First-principles data

[r²SCAN with a full core hole] amorphous indium gallium oxide with an atomic In:Ga ratio of 2:1, O atom (neighbours Ga at 1.88 Å (which has 4 O), In at 2.13 Å (5 O), In at 2.23 Å (5 O), In at 2.53 Å (6 O); 1.82 Å from the defect) at an O vacancy (charge +2; the missing O was bonded to 1 In and 2 Ga; nearest metals Ga at 2.1 Å, Ga at 2.2 Å, In at 2.3 Å, Ga at 3.2 Å and In at 3.5 Å), broadened by 1 eV, energy scale aligned to the experimental peak of ZnO (remark: not checked against measurements; a learned potential made the glass): peak cross-section of the O K-edge absorption (1st of 2 peaks) = 1.60 Mb, peak cross-section of the O K-edge absorption (2nd of 2 peaks) = 0.70 Mb
[r²SCAN with half a core hole] amorphous indium gallium oxide with an atomic In:Ga ratio of 1:5, O atom (neighbours Ga at 1.82 Å (which has 4 O), Ga at 1.89 Å (5 O), Ga at 2.04 Å (5 O)), lower-energy rearrangement of defect-free quenched sample 3, with a broadening of 1 eV, photon energies calibrated to the peak measured for ZnO (remark: not checked against measurements; a learned potential made the glass): peak cross-section of the O K-edge absorption (1st of 3 peaks) = 1.23 Mb, peak cross-section of the O K-edge absorption (2nd of 3 peaks) = 0.93 Mb, peak cross-section of the O K-edge absorption (3rd of 3 peaks) = 0.83 Mb
[LAK with a full core hole on r²SCAN geometries] amorphous gallium zinc oxide with an atomic Ga:Zn ratio of 2:1, O atom (neighbours Ga at 1.85 Å (which has 4 O), Ga at 1.88 Å (5 O), Ga at 1.93 Å (4 O); 2.61 Å from the defect) at an O vacancy (charge 0; the missing O was bonded to 2 Ga and 1 Zn; nearest metals Ga at 1.4 Å, Zn at 1.7 Å, Ga at 1.8 Å, Zn at 3.3 Å and Ga at 3.5 Å), broadened by 1 eV, energy scale aligned to the experimental peak of ZnO (remark: not checked against measurements; a learned potential made the glass): peak cross-section of the O K-edge absorption (1st of 3 peaks) = 1.07 Mb, peak cross-section of the O K-edge absorption (2nd of 3 peaks) = 0.80 Mb, peak cross-section of the O K-edge absorption (3rd of 3 peaks) = 0.72 Mb
[LAK with a full core hole on r²SCAN geometries] amorphous gallium zinc oxide with an atomic Ga:Zn ratio of 1:1, O atom (neighbours Ga at 1.79 Å (which has 4 O), Zn at 1.94 Å (5 O), Zn at 1.95 Å (4 O)), melt-quench model no. 2, without defects, 1 eV smearing, energy calibration from the experimental ZnO peak position (remark: not checked against measurements; a learned potential made the glass): peak cross-section of the O K-edge absorption (1st of 3 peaks) = 1.12 Mb, peak cross-section of the O K-edge absorption (2nd of 3 peaks) = 0.84 Mb, peak cross-section of the O K-edge absorption (3rd of 3 peaks) = 0.39 Mb
[r²SCAN with a full core hole] amorphous gallium zinc oxide with an atomic Ga:Zn ratio of 1:5, O atom (neighbours Ga at 1.92 Å (which has 5 O), Zn at 1.95 Å (4 O), Zn at 2.02 Å (4 O), Zn at 2.15 Å (5 O)), melt-quench model no. 1, without defects, 1 eV smearing, energy calibration from the experimental ZnO peak position (remark: not checked against measurements; a learned potential made the glass): peak cross-section of the O K-edge absorption (1st of 2 peaks) = 1.54 Mb, peak cross-section of the O K-edge absorption (2nd of 2 peaks) = 0.51 Mb
[r²SCAN with a full core hole] amorphous In-Ga-Zn oxide (In:Ga:Zn = 2:3:1), O atom (neighbours Ga at 1.81 Å (which has 4 O), Zn at 1.90 Å (4 O), Zn at 2.00 Å (3 O); 3.02 Å from the defect) at an O vacancy (charge 0; the missing O was bonded to 2 In, 1 Ga and 1 Zn; nearest metals Zn at 1.4 Å, In at 1.8 Å, In at 2.3 Å, Ga at 2.7 Å and Ga at 3.8 Å), 1 eV broadening, energy scale calibrated to ZnO's measured peak (remark: not checked against measurements; a learned potential made the glass): peak cross-section of the O K-edge absorption (1st of 3 peaks) = 1.27 Mb, peak cross-section of the O K-edge absorption (2nd of 3 peaks) = 0.46 Mb, peak cross-section of the O K-edge absorption (3rd of 3 peaks) = 0.46 Mb
[r²SCAN with a full core hole] amorphous In-Zn oxide (In:Zn = 1:5), O atom (neighbours Zn at 1.97 Å (which has 4 O), Zn at 1.98 Å (4 O), Zn at 1.99 Å (4 O), In at 2.10 Å (5 O); 3.58 Å from the defect) at an O vacancy (charge +2; the missing O was bonded to 1 In and 2 Zn; nearest metals In at 2.1 Å, Zn at 2.3 Å, Zn at 2.4 Å, Zn at 3.1 Å and Zn at 3.1 Å), 1 eV broadening, energy scale calibrated to ZnO's measured peak (remark: not checked against measurements; a learned potential made the glass): peak cross-section of the O K-edge absorption (1st of 2 peaks) = 0.78 Mb, peak cross-section of the O K-edge absorption (2nd of 2 peaks) = 1.27 Mb
[r²SCAN with half a core hole] amorphous InGaZnO4 (cooled at 270 K/ps), O atom (neighbours Ga at 1.96 Å (which has 5 O), Zn at 2.09 Å (6 O), In at 2.19 Å (6 O), In at 2.23 Å (6 O)), defect-free, quenched sample 7, 1 eV broadening, energy scale calibrated to ZnO's measured peak (remark: not checked against measurements; a learned potential made the glass): peak cross-section of the O K-edge absorption (1st of 3 peaks) = 1.01 Mb, peak cross-section of the O K-edge absorption (2nd of 3 peaks) = 1.12 Mb, peak cross-section of the O K-edge absorption (3rd of 3 peaks) = 0.99 Mb